DFT results

crystal & case & theory & largest ∠F–Nb–N [degrees] \\
\hline
gaseous NbF4(NCO)⁻ & doublet, anion of: tetrafluoro(isocyanato)niobium & ωB97X-D3(BJ) & 177 \\